Sr$_3$CrN$_3$ (P6$_3$/m, no. 176), neutral point defect $\mathrm{V_{N}}$, nitrogen-rich environment by r2SCAN => defect formation energy 3.13 eV